DFT results

Calculations on a random alloy of MgGe0.875Si0.125As2 in I-42d with HSE06 hybrid DFT yield a computed Eg bowing factor of 0.26 eV. Calculations on substitutional Nb on the W site (NbW) in monoclinic Sr3WO6 in P21/c (at the allowed chemical potentials that minimize its formation energy) with r²SCAN with HSE06 band edges (remark: further charges may be stable) yield a formation energy E_f of the defect with charge -1 for a Fermi level at the top of the valence band of 2.37 eV. With r²SCAN + spin-orbit coupling, we obtain for Fe3Ni2Pd3 in Pmmm a magnetic anisotropy constant K of 0.45 MJ/m³, a magnetic anisotropy energy (MAE) of 0.058 meV per magnetic atom, a μ₀H_a of 0.84 T, a hardness parameter κ of 0.56 and a theoretical limit of the magnetic energy product (BH)_max of 363 kJ/m³. With r2SCAN meta-GGA, we obtain for orthorhombic NbIrP in Pnma a main component Vzz of the EFG tensor at Ir of 4.27 ×10²¹ V/m² and an EFG asymmetry parameter η at the Ir site of 0.60.